Computed values

HSE06 gives H_i close to the Ge(111)–GeO<sub>2</sub> boundary (depth of 5.8 Å in amorphous GeO<sub>2</sub> from interface 1, 1 O neighbor(s) in charge state +1, 1 O neighbor(s) in charge state -1) (remark: one site in one model; shallow levels aren't counted; includes a wider rearrangement of the stack; its depth differs with its charge) a charge state stable for all Fermi levels in the Ge band gap of 1 e.